Computed values

Calculations on SnGe (space group R-3m, no. 166) (-4.5% isotropic strain within the (11-20) plane) with PBEsol yield a volume of 27.4 Å³/atom.

With LDA, we obtain for TiWSi4 (space group C2/m, no. 12) a volume of 13.4 Å³/atom.

With MACE-MPA-0 (machine-learned potential), we obtain for CuVOTe (space group P4/nmm) (+1% biaxial strain in the (001) plane) a volume of 17.2 Å³/atom.

With MACE-MPA-0 (machine-learned potential), we obtain for ZnBeSe2 (space group P3m1, no. 156) a volume of 20.7 Å³/atom.